Computed values

RuOF₃* → RuOF₂* + F* on Ru(0001) by optB88-vdW//rev-vdW-DF2 (remark: the same calculation in rev-vdW-DF2 missed its lab check) -> reaction barrier measured from the adsorbed reactant 0.37 eV